Formula	Space group	Theory	Excess enthalpy over a mechanical mixture of R3 Ga3AlO6 and R3 Sc3AlO6 [meV/atom]
Sc2GaAlO6 (scandium gallium aluminum oxide)	R3, rhombohedral	TPSS	7.719